{"formula": "diffusion of hydrogen in bulk molybdenum", "xc": "RPBE+D4", "remark": "the same calculation in r2SCAN missed its lab check", "interstitial H hop barrier [eV]": 0.15}
{"formula": "H diffusion in bulk fcc Au", "xc": "DFT (PBEsol)", "remark": "the same calculation in r2SCAN missed its lab check", "interstitial H hop barrier [eV]": 0.12}